DFT results

| Compound | Symmetry | Case | Method | Remark | Result |
|---|---|---|---|---|---|
| polar orthorhombic (Pca21) ZrO2 with La on 6.25% of the cation sites, Si on 3.12% of the cation sites and compensating vacancies on 1.56% of the O sites | - | stress-free, one quasi-random Zr29La2SiO63 cell | r²SCAN+rVV10 | not checked against measurements; uncertain, as one strain is very soft | polycrystalline bulk modulus in the Hill approximation 138 GPa; shear modulus (Voigt–Reuss–Hill average) 45 GPa |
| bulk Rh | Fm-3m | etch reaction Rh(s) + 2 HCl(g) + 3 CO(g) → RhCl2(CO)3(g) + H2(g) | r²SCAN+rVV10 | - | total reaction energy per atom removed -1.19 eV |
| SrIrIn2 | Cmcm | r2SCAN structure, axes a < c < b | r²SCAN + spin-orbit coupling | - | specific Sharvin conductance, (001) plane 0.416 ×10¹⁵ S/m²; specific Sharvin conductance, (100) plane 0.482 ×10¹⁵ S/m²; specific Sharvin conductance, (010) plane 0.232 ×10¹⁵ S/m²; specific Sharvin conductance, (110) plane 0.459 ×10¹⁵ S/m²; specific Sharvin conductance, (101) plane 0.476 ×10¹⁵ S/m²; specific Sharvin conductance, (011) plane 0.381 ×10¹⁵ S/m² |
| magnesium- and hafnium-codoped wurtzite AlN, with 12.5% and 12.5% of cation sites occupied, respectively | - | no applied stress, one quasirandom Al<sub>36</sub>Mg<sub>6</sub>Hf<sub>6</sub>N<sub>48</sub> supercell, lowest-energy route found for polarity inversion of 48 f.u., path unconstrained | HSE06 on r²SCAN+rVV10 geometries | not checked against measurements | transition-state energy for polarization switching, relative to the initial polar state 62.6 meV per formula unit |
| amorphous Ga-Zn oxide (Ga:Zn = 2:1) | - | Ga atom (bonded to 4 O at 1.84 to 1.88 Å), defect-free, quenched sample 1 | r²SCAN | such values missed their lab check; a learned potential made the glass | ⁷¹Ga NMR quadrupolar coupling parameter C_Q -5.9 MHz; EFG tensor asymmetry 0.43 |
| P42/nmc tetragonal Hf<sub>0.5</sub>Zr<sub>0.5</sub>O<sub>2</sub>, Ca on 6.25% of cation sites, compensating O vacancies on 3.12% of O sites | - | fully relaxed, single Hf<sub>15</sub>Zr<sub>15</sub>Ca<sub>2</sub>O<sub>62</sub> SQS | r²SCAN | not checked against measurements; the tetragonal cell is distorted, and is tetragonal only on average | smallest pseudocubic lattice constant 5.114 Å; b<sub>pc</sub> (a<sub>pc</sub> ≤ b<sub>pc</sub> ≤ c<sub>pc</sub>) 5.117 Å; longest pseudocubic lattice parameter 5.165 Å |
| gaseous IrFCl⁻ | - | anion of: chlorofluoroiridium | ωB97M-V//ωB97X-D3(BJ) | - | ground-state multiplicity 3 |
| the Σ7 (321)[-111] symmetric tilt grain boundary in rock-salt ZrN | - | - | PBEsol | not checked against measurements | E<sub>GB</sub> 2.509 J/m^2 |
| hydroxylated monoclinic HfO2(001), with 7.6 bridging OH per nm² | - | O atom (in ClMoO2; bonded to Mo, and to Hf of the surface) of the adsorbed product of the step O-H* + MoO2Cl2 → O-MoO2Cl* + HCl, coverage 0.95 per nm² | PBEsol ΔSCF on r²SCAN+rVV10 geometries | not checked against measurements; the product may have lower forms | chemical shift ΔE<sub>b</sub> of the oxygen 1s binding energy relative to oxygen bonded to molybdenum in MoO<sub>2</sub>Cl<sub>2</sub> vapour -2.37 eV |
| Si-site P at the coincidence heterointerface of CoSi<sub>2</sub>(111) (Si termination) with TaN(0001) (WC prototype, Ta termination) | - | solute coverage 1 atom per 0.86 nm², 7:12 coincidence cell, 10.9° rotation, TaN strained -2.2% and -2.2% | RPBE | the same calculation in r2SCAN missed its lab check; an idealized interface, with no sites tried inside the TaN; the conductor would break within itself first | Rice-Wang ΔW<sub>sep</sub> per solute, solute retained on the cleaved CoSi<sub>2</sub> surface (< 0 embrittling) -0.30 eV |
| β-Si3N4 | P63/m | C on Si's site next to P on Si's site, charge 0, spin 1/2, about C1 symmetry, nucleus: Si with 4 N at 1.75 to 1.78 Å, 2.99 Å from the atom with the most spin | r²SCAN on HSE06 geometries | - | local spin population from Voronoi analysis 0.025 electrons |
| gaseous MoOBr⁺ | - | triplet, cation of: bromooxomolybdenum | B2GP-PLYP-D3(BJ)//ωB97X-D3(BJ) | the singlet is spin-contaminated, so the true gap is probably about twice this | singlet–triplet electronic energy gap (E<sub>S</sub> − E<sub>T</sub>) 0.26 eV |
| silicon–cadmium neutral-atom pair in isolation | - | most stable electronic state found, E = 0 for the dissociated atoms | scalar-relativistic CCSD(T) | not checked against measurements | interaction potential at an internuclear distance of 1.8 Å 3.450 eV; interaction potential at an internuclear distance of 2 Å 0.964 eV; interaction potential at an internuclear distance of 2.2 Å -0.134 eV; interaction potential at an internuclear distance of 2.4 Å -0.534 eV |
| the gas-phase reaction SiCl(OH)3 → Si(OH)3 + Cl | - | - | r²SCAN-D4//PBE0-D3(BJ) | - | bond strength as the dissociation enthalpy at T = 298 K 483.1 kJ mol⁻¹ |
| amorphous multicomponent oxide with In, Ga and Zn cations in a mole ratio of 2:1:3 | - | H atom (of a hydroxyl; nearest O at 1.059 and 1.34 Å; its O has Zn at 2.03 Å (which has 3 O), Zn at 2.08 Å (5 O), Zn at 2.09 Å (4 O), Zn at 2.20 Å (5 O)) at interstitial H (charge -1; as a hydroxyl; nearest metals Zn at 2.3 Å, Zn at 2.4 Å, Zn at 2.5 Å, In at 2.5 Å and Zn at 2.7 Å) | r²SCAN | such values missed their lab check, which had only other elements; a learned potential made the glass; it may ionize in a larger cell; metals trap two of the electrons, and in HSE06 such forms are almost never as stable as charge +1; includes a lasting rearrangement of the glass | ²H quadrupolar coupling constant (C_Q) 0.090 MHz; EFG tensor asymmetry 0.03 |
| initially bare Ir(111), after adsorbing 7.9 N per nm² | - | reaction 1/2 N2(g) → N(surface), 0.76 nm² cell | rev-vdW-DF2//r²SCAN+rVV10 | r2SCAN+rVV10 missed its lab check | mean reaction energy between zero coverage and this coverage 0.18 eV; average reaction energy from 5.2 per nm² to this coverage 0.77 eV |